Cd on Ga's site next to interstitial Be in wurtzite GaN (space group P63mc) (charge +1, atom: Be with 3 N at 1.60 to 1.67 Å and 5 Ga at 2.22 to 2.55 Å, part of the defect) was studied in r²SCAN, where its Bader charge of Be (ground state) equals 1.67 e.